| crystal | symmetry | case | method | remark | result |
|---|---|---|---|---|---|
| monoclinic zirconia | - | point defect As_O, charge +1, on the O site with 3 Zr at 2.05 to 2.16 Å, atom: As with 2 O at 1.97 to 2.48 Å and 4 Zr at 2.54 to 2.79 Å, part of the defect | r2SCAN ΔSCF | such values missed their lab check | ΔEB(As 3d) relative to As_Zr (q = +1) -4.02 eV; initial-state As 3d binding-energy shift with respect to the As_Zr defect with charge +1 -3.95 eV; final-state relaxation contribution to the As 3d BE shift (reference: As on the Zr sublattice at charge +1) -0.07 eV |
| diamond cubic silicon | - | Al_Si-As_Si, charge 0, atom: As with 3 Si at 2.40 Å and 1 Al at 2.48 Å, part of the defect | PBEsol ΔSCF on r2SCAN geometries | such values missed their lab check; one k-point can split like atoms by about 0.3 eV | ΔEB(As 3d) relative to As_Si (q = +1) -0.63 eV |
| CuAu-I ordered InGaAs2 | P-4m2 | vacancy of Ga next to interstitial H, In and Ga in alternate (001) planes (the real alloy is mostly random), charge -2, atom: As with 1 Ga at 2.42 Å and 2 In at 2.60 Å, 2.3 Å from the defect | PBEsol ΔSCF on r2SCAN geometries | such values missed their lab check; one k-point can split like atoms by about 0.3 eV | As 3d XPS chemical shift relative to the defect-free host -0.90 eV |
| cubic diamond (carbon) | - | As_C-Va_C, charge -1, atom: As with 6 C at 1.99 Å, part of the defect | PBEsol ΔSCF on r2SCAN geometries | such values missed their lab check | ΔEB(As 3d) relative to As_C (q = +1) -3.19 eV |